Computed values

Ca2Cu (C2/m) by r2SCAN -> formation energy -0.08 eV/atom
Ca4GaSb (P4/mmm) by r2SCAN -> states at Fermi level with spin-orbit coupling 0.13 per eV per atom
Hf2VCr3 (R-3m) by r2SCAN -> states at the Fermi level 0.77 per eV per atom
Ba3ScU2O9 (Cm) by r2SCAN+U -> electrons per atom (filled shells, Ba 5p) 5.9, band centre from the valence band top (filled shells, Ba 5p) -13.89 eV, electrons per atom (filled shells, Sc 3d) 1.2, band centre from the valence band top (filled shells, Sc 3d) -4.80 eV, electrons per atom (filled shells, U 6d) 1.6, band centre from the valence band top (filled shells, U 6d) -5.40 eV
ScRhIrSi2 (I-4m2) by r2SCAN -> states at Fermi level with spin-orbit coupling 0.40 per eV per atom, cohesive energy with spin-orbit coupling 6.06 eV/atom
MnCmOTe2 (C2/m) by r2SCAN -> mean Bader charge (Mn) 1.06 e, mean Bader charge (Cm) 1.92 e, mean Bader charge (O) -1.35 e, mean Bader charge (Te) -0.81 e
Y3RhPt2In2Sn (Amm2) by r2SCAN -> permittivity at 633 nm (ε1) 8.3, permittivity at 633 nm (ε2) 18
Zr2Nb4C3Sb3 (C2/c), 121Sb Mössbauer spectrum by r2SCAN -> mean isomer shift against InSb 0.60 mm/s